Computed values

| crystal | case | method | remark | result |
|---|---|---|---|---|
| interstitial O in amorphous InGaZnO4 of low density (5.24 g/cm³) | at a site where it rests at charge 0 as a peroxide ion, with O bonded to Ga at 1.86 Å, In at 2.18 Å, and O bonded to Zn at 2.02 Å, In at 2.18 Å | HISS | a learned potential made the glass; not checked against measurements, and a related check on crystals missed; a single hole may be bound too weakly; one site in one model | U_eff -0.73 eV |
| C_i near the SiO2/4H-SiC interface, polar (0001) and (000-1) faces | 6.1 Å into the 4H-SiC from interface 2, the C face, (000-1), of 4H-SiC against SiO2, bonded to 1 C + 2 Si at charge +2, bonded to 4 Si at charge -2 | HISS | one site in one model; a lower state of another sort isn't counted; the same calculation in HSE06 missed its lab check | U_eff (q = +1) 0.75 eV |